Pb₂SnTiO₆ (No. 87) by LDA (remark: doubtful: it includes the strain energy of another functional's geometry) => enthalpy of formation -2.1 eV atom⁻¹